First-principles data

At the r²SCAN level, monoclinic Y-Rh-Ga compound Y2RhGa2 (C2/m) shows a spectral reflectance R(λ) at 450 nm of 47 %, a spectral reflectance R(λ) at 550 nm of 50 %, a spectral reflectance R(λ) at 633 nm of 53 % and a spectral reflectance R(λ) at 650 nm of 53 %.

According to r²SCAN, hexagonal Sc-Ti-Zn compound ScTiZn6 (P-6m2) has a spectral reflectance R(λ) at 450 nm of 50 %, a spectral reflectance R(λ) at 550 nm of 49 %, a spectral reflectance R(λ) at 633 nm of 52 % and a spectral reflectance R(λ) at 650 nm of 53 %.